When the elementary step Ir(acac)* + H* → Ir* + Hacac* on the Ir(100) surface (Hacac: acetylacetone (enol), acac: acetylacetonate) is calculated with rev-vdW-DF2 (remark: the saddle is only one stage's, and another may be higher; DFT didn't follow the whole path), the d(Ir–O) at the transition state for the bond being cleaved is 3.39 Å, the O-H separation at the saddle point for the nascent bond is 1.00 Å, the ν‡ (magnitude of the imaginary frequency, fixed slab) is 36 cm-1, the q_ads(TS), net Bader charge is -0.15 e and the zero-point vibrational energy correction to the forward reaction barrier is 0.14 eV.